Simulation summary

r2SCAN+rVV10 run on Pb15MoS16 in I4/mmm finished: crystal density = 7.49 g/cc, formation energy with respect to competing phases = 70 meV per atom, energy of cohesion = 3.77 eV atom⁻¹, electronic density of states at the Fermi level N(EF) = 0.12 per eV per atom
r2SCAN run on V6WO14 in P4_2/mnm finished: crystal density = 5.60 g/cc, energy of cohesion = 6.22 eV atom⁻¹, electronic density of states at the Fermi level N(EF) = 0.21 per eV per atom
r2SCAN+rVV10 run on Li4CdGe2Te2Se5 in P1 finished: crystal density = 4.34 g/cc, formation energy with respect to competing phases = 15 meV per atom, energy of cohesion = 3.25 eV atom⁻¹
r2SCAN run on Mg3FeO4 in Pm-3m finished: crystal density = 4.21 g/cc, formation energy with respect to competing phases = 73 meV per atom, energy of cohesion = 5.16 eV atom⁻¹
r2SCAN run on Zn8Be4Sn5Si7N24 in P1 finished: crystal density = 5.40 g/cc, formation energy with respect to competing phases = 47 meV per atom, energy of cohesion = 4.66 eV atom⁻¹
r2SCAN run on Mg6Cd4Ti8O9 in P-3m1 finished: crystal density = 5.53 g/cc, formation energy with respect to competing phases = 33 meV per atom, energy of cohesion = 4.84 eV atom⁻¹, electronic density of states at the Fermi level N(EF) = 0.24 per eV per atom
r2SCAN run on CsSc16N16 in I-42m finished: crystal density = 3.94 g/cc, formation energy with respect to competing phases = 46 meV per atom, energy of cohesion = 6.36 eV atom⁻¹, electronic density of states at the Fermi level N(EF) = 0.07 per eV per atom
r2SCAN run on YPt6O8 in Pm-3 finished: crystal density = 12.17 g/cc, energy of cohesion = 5.15 eV atom⁻¹, electronic density of states at the Fermi level N(EF) = 0.23 per eV per atom
r2SCAN run on GaZr4Sn3Te2Se2 in Pm finished: crystal density = 7.27 g/cc, formation energy with respect to competing phases = 193 meV per atom, energy of cohesion = 4.47 eV atom⁻¹, electronic density of states at the Fermi level N(EF) = 0.30 per eV per atom
r2SCAN run on Mg15Si in P-6m2 finished: crystal density = 1.87 g/cc, formation energy with respect to competing phases = 68 meV per atom, energy of cohesion = 1.87 eV atom⁻¹, electronic density of states at the Fermi level N(EF) = 0.42 per eV per atom
r2SCAN+rVV10 run on Mn4(OH)9F7·H2O in P1 finished: crystal density = 2.87 g/cc, formation energy with respect to competing phases = 50 meV per atom, energy of cohesion = 4.03 eV atom⁻¹
r2SCAN run on PbSc4Hf2O12 in P-1 finished: crystal density = 6.90 g/cc, formation energy with respect to competing phases = 24 meV per atom